DFT results

At the r2SCAN meta-GGA level, trigonal RuNi intermetallic in P-3m1 shows an enthalpy of formation of 0.1 eV per atom.
At the DFT (PBEsol) level, tetragonal Ba4PBiO in I4mm shows an enthalpy of formation of -1.5 eV per atom.
According to LAK, MgHfPd2 in Fm-3m has an enthalpy of formation of -0.6 eV per atom.
At the vdW-DF2 level, Cd2YSi2 in I4/mmm (remark: doubtful: it includes the strain energy of another functional's geometry) shows an enthalpy of formation of 0.0 eV per atom.
According to DFT (PBEsol), tetragonal CdAg2TiS4 (cadmium silver titanium sulfide) in I-4 has an enthalpy of formation of -0.6 eV per atom.
At the HSE06 hybrid DFT level, rhombohedral Ag2InSnSb2 (silver indium tin antimonide) in R3m shows an enthalpy of formation of 0.1 eV per atom.
According to BEEF-vdW, Mg4ZnAl in I422 has an enthalpy of formation of 0.0 eV per atom.
According to r2SCAN meta-GGA, orthorhombic CsK4Cl5 (cesium potassium chloride) in Immm has an enthalpy of formation of -2.2 eV per atom.